| Formula | System | Theory | Remark | Infrared intensity I_⊥ (per cell, field perpendicular to the surface plane) [km/mol] |
|---|---|---|---|---|
| amorphous SiO2 with 4.1 OH/nm² | band of the umbrella of CH3 bonded to N (one mode per cell) at the reacting site after the step (O)2Hf(NEtMe)2* + H2O → (O)2Hf(NEtMe)(OH)* + HNEtMe (earlier: Hf(NEtMe)4 binds at O-H and loses NEtMe as HNEtMe, then the grafted group loses NEtMe as HNEtMe to another O-H), computational cell 1.5 nm² in area | rev-vdW-DF2 | not checked against measurements; one small patch, and a learned potential made the glass; the product may have lower forms | 0.1 |